{"formula": "Mg2Ti3O8", "sg": "P63mc", "case": "interstitial Ni", "xc": "r2SCAN, against HSE06's band edges", "donor ionisation energy (EC − ED) [eV]": 0.76, "deepest defect energy level (above the VBM or below the CBM, whichever is closer) [eV]": 1.73}
{"formula": "cadmium zinc selenide CdZn2Se3", "sg": "Cc", "case": "point defect In_Zn", "xc": "a hydrogen-like model (on r2SCAN+rVV10's band mass)", "remark": "a hydrogen-like estimate", "donor ionisation energy (EC − ED) [eV]": 0.02, "deepest defect energy level (above the VBM or below the CBM, whichever is closer) [eV]": 0.02}
{"formula": "GaMg2SbN4", "sg": "Pmn21", "case": "point defect Cu_i", "xc": "a hydrogen-like model (on r2SCAN's band mass)", "remark": "a hydrogen-like estimate", "donor ionisation energy (EC − ED) [eV]": 0.03, "deepest defect energy level (above the VBM or below the CBM, whichever is closer) [eV]": 0.03}
{"formula": "calcium gallium oxide Ca2Ga2O5", "sg": "Ima2", "case": "point defect Co_Ga", "xc": "r2SCAN, against HSE06's band edges", "donor ionisation energy (EC − ED) [eV]": 2.80, "acceptor energy level EA measured from the top of the valence band [eV]": 2.39, "deepest defect energy level (above the VBM or below the CBM, whichever is closer) [eV]": 1.63}
{"formula": "tetradymite-type Bi2Te2Se", "sg": "R-3m", "case": "interstitial Pd", "xc": "r2SCAN+rVV10, against HSE06's band edges", "donor ionisation energy (EC − ED) [eV]": 0.54, "deepest defect energy level (above the VBM or below the CBM, whichever is closer) [eV]": 0.16}
{"formula": "InAsS3", "sg": "Cmc21", "case": "point defect Mg_i", "xc": "r2SCAN+rVV10, against HSE06's band edges", "donor ionisation energy (EC − ED) [eV]": 0.29, "deepest defect energy level (above the VBM or below the CBM, whichever is closer) [eV]": 0.29}
{"formula": "Bi2O6S", "sg": "C2/c", "case": "point defect Ni_i", "xc": "r2SCAN, against HSE06's band edges", "donor ionisation energy (EC − ED) [eV]": 1.54, "acceptor energy level EA measured from the top of the valence band [eV]": 3.26, "deepest defect energy level (above the VBM or below the CBM, whichever is closer) [eV]": 1.98}
{"formula": "Mg2C", "sg": "Fm-3m", "case": "interstitial H", "xc": "r2SCAN, against HSE06's band edges", "donor ionisation energy (EC − ED) [eV]": 0.04, "deepest defect energy level (above the VBM or below the CBM, whichever is closer) [eV]": 0.04, "acceptor energy level EA measured from the top of the valence band [eV]": 1.36, "H⁺ interstitial formation energy at the valence band edge [eV]": -0.01}
{"formula": "CdHgSeS", "sg": "R3m", "case": "point defect H_i", "xc": "a hydrogen-like model (on r2SCAN's band mass)", "remark": "a hydrogen-like estimate", "donor ionisation energy (EC − ED) [eV]": 0.00, "deepest defect energy level (above the VBM or below the CBM, whichever is closer) [eV]": 0.00}
{"formula": "bismuth tantalate (BiTaO4)", "sg": "Pnna", "case": "point defect Na_i", "xc": "r2SCAN, against HSE06's band edges", "donor ionisation energy (EC − ED) [eV]": 0.84, "acceptor energy level EA measured from the top of the valence band [eV]": 3.63, "deepest defect energy level (above the VBM or below the CBM, whichever is closer) [eV]": 0.84}
{"formula": "strontium gallium oxide Sr2Ga2O5", "sg": "Pbca", "case": "point defect Cd_i", "xc": "r2SCAN, against HSE06's band edges", "donor ionisation energy (EC − ED) [eV]": 1.21, "deepest defect energy level (above the VBM or below the CBM, whichever is closer) [eV]": 1.21}
{"formula": "monoclinic lanthanum tantalate", "case": "point defect F_i", "xc": "r2SCAN, against HSE06's band edges", "donor ionisation energy (EC − ED) [eV]": 3.18, "acceptor energy level EA measured from the top of the valence band [eV]": 1.84, "deepest defect energy level (above the VBM or below the CBM, whichever is closer) [eV]": 1.84}
{"formula": "Ti3ZrCa4Si4O20", "sg": "P-1", "case": "point defect Mn_Ca", "xc": "r2SCAN, against HSE06's band edges", "donor ionisation energy (EC − ED) [eV]": 2.63, "deepest defect energy level (above the VBM or below the CBM, whichever is closer) [eV]": 2.21}
{"formula": "Zn2Si2AsP3", "sg": "C2", "case": "point defect H_i", "xc": "r2SCAN, against HSE06's band edges", "donor ionisation energy (EC − ED) [eV]": 0.73, "acceptor energy level EA measured from the top of the valence band [eV]": 1.17, "deepest defect energy level (above the VBM or below the CBM, whichever is closer) [eV]": 0.73, "formation energy of interstitial H⁺ with the Fermi level at the valence band maximum (H2 gas reference) [eV]": 0.79}
{"formula": "open-framework silicon (Si24)", "case": "point defect Ta_Si", "xc": "r2SCAN, against HSE06's band edges", "donor ionisation energy (EC − ED) [eV]": 0.42, "acceptor energy level EA measured from the top of the valence band [eV]": 0.61, "deepest defect energy level (above the VBM or below the CBM, whichever is closer) [eV]": 0.42}
{"formula": "magnesium mercury telluride MgHg2Te3", "sg": "Cc", "case": "point defect Zn_i", "xc": "a hydrogen-like model (on r2SCAN+rVV10's band mass)", "remark": "a hydrogen-like estimate", "donor ionisation energy (EC − ED) [eV]": 0.01, "deepest defect energy level (above the VBM or below the CBM, whichever is closer) [eV]": 0.02}
{"formula": "CdGa4Sb4S", "sg": "R3m", "case": "interstitial Mg", "xc": "r2SCAN+rVV10, against HSE06's band edges", "donor ionisation energy (EC − ED) [eV]": 0.13, "deepest defect energy level (above the VBM or below the CBM, whichever is closer) [eV]": 0.13}
{"formula": "orthorhombic yttrium molybdate", "sg": "Pbcn", "case": "vanadium dopant on a molybdenum site", "xc": "r2SCAN, against HSE06's band edges", "donor ionisation energy (EC − ED) [eV]": 4.05, "acceptor energy level EA measured from the top of the valence band [eV]": 1.73, "deepest defect energy level (above the VBM or below the CBM, whichever is closer) [eV]": 1.73}
{"formula": "orthorhombic perovskite PZO", "sg": "Pbam", "case": "point defect P_i", "xc": "r2SCAN, against HSE06's band edges", "donor ionisation energy (EC − ED) [eV]": 1.28, "acceptor energy level EA measured from the top of the valence band [eV]": 2.58, "deepest defect energy level (above the VBM or below the CBM, whichever is closer) [eV]": 1.88}
{"formula": "moganite (silica)", "case": "point defect Ag_i", "xc": "r2SCAN, against HSE06's band edges", "donor ionisation energy (EC − ED) [eV]": 1.65, "acceptor energy level EA measured from the top of the valence band [eV]": 6.37, "deepest defect energy level (above the VBM or below the CBM, whichever is closer) [eV]": 1.65}
{"formula": "X2 phase YSO", "case": "point defect P_i", "xc": "r2SCAN, against HSE06's band edges", "donor ionisation energy (EC − ED) [eV]": 2.41, "acceptor energy level EA measured from the top of the valence band [eV]": 4.10, "deepest defect energy level (above the VBM or below the CBM, whichever is closer) [eV]": 3.16}
{"formula": "ordered In0.75Ga0.25Sb", "sg": "I-42m", "case": "point defect N_i", "xc": "r2SCAN+rVV10, against HSE06's band edges", "donor ionisation energy (EC − ED) [eV]": 0.08, "acceptor energy level EA measured from the top of the valence band [eV]": 0.35, "deepest defect energy level (above the VBM or below the CBM, whichever is closer) [eV]": 0.08}
{"formula": "magnesium gallium aluminum oxide MgGaAlO4", "sg": "P4122", "case": "point defect Ga_i", "xc": "a hydrogen-like model (on r2SCAN's band mass)", "remark": "a hydrogen-like estimate", "donor ionisation energy (EC − ED) [eV]": 0.07}
{"formula": "calcium tin oxide Ca6Sn2O", "sg": "Fm-3m", "case": "point defect H_i", "xc": "a hydrogen-like model (on r2SCAN's band mass)", "remark": "a hydrogen-like estimate", "donor ionisation energy (EC − ED) [eV]": 0.00, "deepest defect energy level (above the VBM or below the CBM, whichever is closer) [eV]": 0.00}
{"formula": "rhombohedral perovskite AlBiO3", "case": "point defect Ni_i", "xc": "r2SCAN, against HSE06's band edges", "donor ionisation energy (EC − ED) [eV]": 0.04, "deepest defect energy level (above the VBM or below the CBM, whichever is closer) [eV]": 1.47}
{"formula": "V2O5", "sg": "Pnma", "case": "Mn on V's site", "xc": "r2SCAN+rVV10, against HSE06's band edges", "donor ionisation energy (EC − ED) [eV]": 1.97, "acceptor energy level EA measured from the top of the valence band [eV]": 2.64, "deepest defect energy level (above the VBM or below the CBM, whichever is closer) [eV]": 1.59}
{"formula": "ordered Mg0.125Zn0.875O", "sg": "P3m1", "case": "point defect Pb_Mg", "xc": "r2SCAN, against HSE06's band edges", "donor ionisation energy (EC − ED) [eV]": 1.32, "deepest defect energy level (above the VBM or below the CBM, whichever is closer) [eV]": 1.32}
{"formula": "indium tin oxide In4Sn3O12", "sg": "P-1", "case": "point defect Ag_In", "xc": "r2SCAN, against HSE06's band edges", "donor ionisation energy (EC − ED) [eV]": 1.61, "acceptor energy level EA measured from the top of the valence band [eV]": 2.13, "deepest defect energy level (above the VBM or below the CBM, whichever is closer) [eV]": 1.15}
{"formula": "silver cadmium aluminum telluride AgCd2AlTe4", "sg": "I-42m", "case": "point defect Mg_i", "xc": "r2SCAN+rVV10, against HSE06's band edges", "donor ionisation energy (EC − ED) [eV]": 0.02, "deepest defect energy level (above the VBM or below the CBM, whichever is closer) [eV]": 0.07}
{"formula": "tungsten hexaazide (W(N3)6)", "sg": "P-3", "case": "point defect Ni_i", "xc": "r2SCAN+rVV10, against HSE06's band edges", "donor ionisation energy (EC − ED) [eV]": 1.29, "deepest defect energy level (above the VBM or below the CBM, whichever is closer) [eV]": 1.29}
{"formula": "SnSCNF", "sg": "Pnma", "case": "point defect Cs_i", "xc": "r2SCAN+rVV10, against HSE06's band edges", "donor ionisation energy (EC − ED) [eV]": 0.95, "deepest defect energy level (above the VBM or below the CBM, whichever is closer) [eV]": 0.95}
{"formula": "scandium indium oxide Sc2In4O9", "sg": "P-3c1", "case": "point defect O_i", "xc": "r2SCAN, against HSE06's band edges", "donor ionisation energy (EC − ED) [eV]": 2.83, "acceptor energy level EA measured from the top of the valence band [eV]": 2.55, "deepest defect energy level (above the VBM or below the CBM, whichever is closer) [eV]": 1.46}